DFT results

With r²SCAN+rVV10, we obtain for the band of the Si-O stretch of OH bonded to Si (2 modes per cell) at the reacting site before the step O-H* + HfCl4 → O-HfCl3* + HCl on Si(100)-2×1 saturated with one OH and one H per dimer (OH groups aligned on one side of the row) (supercell cross-section 1.2 nm²) a mean length of the stretching bonds of 1.667 Å and a Cartesian force constant between the bond's two atoms (along the bond) of 23.4 eV/Å².